hybrid DFT (HSE06) predicts that tungsten at the gallium position in beta-gallia in C2/m, No. 12 (charge 0, spin 3/2, on the Ga site with 6 O at a mean 2.00 Å, about Cs symmetry, nucleus: Ga with 6 O at 1.92 to 2.08 Å, 3.1 Å from the atom with the most spin, mean of 2 alike) (remark: the isotropic part lacks core polarization) has a smallest-magnitude principal value of the ⁶⁹Ga hyperfine tensor of 73.7 MHz, a gallium-69 hyperfine parameter along the principal axis of second-strongest coupling of 74.0 MHz and a gallium-69 hyperfine parameter along the principal axis of strongest coupling of 76.5 MHz. hybrid DFT (HSE06) gives Se on As's site next to a vacancy of Ga in zinc-blende GaAs in F-43m (charge -1, spin 1/2, about Cs symmetry, nucleus: Ga with 4 As at 2.46 to 2.50 Å, 2.47 Å from the atom with the most spin, mean of 2 alike) (remark: probably depends on the cell's size; the isotropic part lacks core polarization) a smallest-magnitude principal value of the ⁶⁹Ga hyperfine tensor of 11.6 MHz, a gallium-69 hyperfine parameter along the principal axis of second-strongest coupling of 14.4 MHz and a gallium-69 hyperfine parameter along the principal axis of strongest coupling of 45.2 MHz. hybrid DFT (HSE06) gives an indium–vacancy defect pair (In_Ga–v_N) in gallium(III) nitride (charge +2, spin 1/2, about Cs symmetry, nucleus: Ga with 3 N at 1.88 to 1.89 Å, 3.32 Å from the atom with the most spin, mean of 2 alike) (remark: rough, as it's sensitive to the k-mesh; the isotropic part lacks core polarization) a smallest-magnitude principal value of the ⁶⁹Ga hyperfine tensor of 23.0 MHz, a gallium-69 hyperfine parameter along the principal axis of second-strongest coupling of -35.4 MHz and a gallium-69 hyperfine parameter along the principal axis of strongest coupling of -35.7 MHz.